gas-phase dissociative electron attachment e⁻ + Ta(NEt)F3 → TaF3 + NEt⁻ by CCSD(T)//ωB97X-D3(BJ) (remark: not checked against measurements; spin-contaminated) -> 0 K thermochemical limit for the reaction 5.65 eV
amorphous Ga-Zn oxide (Ga:Zn = 1:2), O atom (bonded to 1 Ga and 3 Zn; 2.97 Å from the defect) at an O vacancy holding one H (charge +1; as H on metal; the missing O was bonded to 1 Ga and 3 Zn; nearest metals Zn at 1.8 Å, Zn at 1.9 Å, Zn at 2.8 Å, Ga at 3.0 Å and Zn at 3.2 Å) by LAK on r2SCAN geometries (remark: such values missed their lab check; a learned potential made the glass; includes a lasting rearrangement of the glass) -> nuclear quadrupole coupling constant C_Q of ¹⁷O -3.47 MHz
β-Si3N4(0001) functionalized with NH2 at 6.0/nm² and NH at 6.0/nm², band of the C-C stretch of CH2 bonded to C and Si (mixed with the rock of CH3 bonded to C; the higher in wavenumber of 2 such; one mode per cell) at the reacting site after the step N-H* + Si(nPr)(OMe)3 → N-Si(nPr)(OMe)2* + MeOH, supercell cross-section 1.5 nm² by GGA-PBEsol (remark: the product may have lower forms) -> average length of the bonds undergoing the stretching vibration 1.528 Å
free-standing (001) slab of polar orthorhombic (Pca21) Hf0.5Zr0.5O2 with 6 cation layers, polarization parallel to c, Hf and Zr on alternate planes, 1×2 cell, 2 × (OH⁻ added at the polarization's positive face, H⁺ added at its negative face), 2 Nd substituting Hf and 1 O vacancy per 53 Å² cell, dopants in the outermost cation layer at the polarization's positive face by r2SCAN+rVV10 (remark: not checked against measurements; includes a lasting rearrangement of the host; sensitive to the arrangement of H; the k-mesh can miss a band edge; 4f levels left out) -> ionization energy I at the face with positive polarization charge 6.09 eV, VBM depth below the vacuum level of the negative polar face 5.48 eV, depth of the conduction band minimum below the vacuum level of the positive polar face 2.30 eV, electron affinity of the negative polar surface 1.69 eV, theoretical bandgap energy (counting any surface states) 3.8 eV
indium gallium oxide (amorphous, 1 In per 1 Ga), Ga atom (bonded to 4 O; 3.70 Å from the defect) at an O vacancy holding two H (charge +2; as one H on metal and a hydroxyl; the missing O was bonded to 3 Ga; nearest metals Ga at 1.9 Å, Ga at 2.0 Å, Ga at 2.4 Å, In at 3.3 Å and Ga at 3.3 Å) by r²SCAN (remark: not checked against measurements; a learned potential made the glass; without the cell's charged background, about 0.2 eV higher per unit of positive charge; with the core hole its sign may differ) -> ΔEB(Ga 1s, initial state) with respect to the pristine-film Ga average 0.39 eV, initial-state Ga 1s core-level shift (CLS) from the same atom's binding energy in the pristine structure 0.25 eV
(100) HfF4 with one additional HfF4 unit, reaction Hf* + F* + CH3OH(g) → Hf(OCH3)* + HF(g) at the added Hf atom (originally bonded to 6 F), 1.52 nm^2 surface supercell by rev-vdW-DF2//r2SCAN+rVV10 (remark: not checked against measurements) -> reaction energy ΔE for taking up the ligand 0.17 eV
elementary step cyclo[CHCHCHCHCHCHCHCH]* → cyclo[CCHCHCHCHCHCHCH]* + H* on η2-phase CuAl(001) with mixed Al/Cu termination (lattice setting b < c < a) by RPBE//rev-vdW-DF2 (remark: not checked against measurements) -> ΔE_rxn (species adsorbed separately) 0.70 eV
Ni (Fm-3m), interstitial C, in the lowest form on its migration path by RPBE (remark: this method missed its lab check) -> isotropic elastic dipole (positive for lattice expansion) 8.3 eV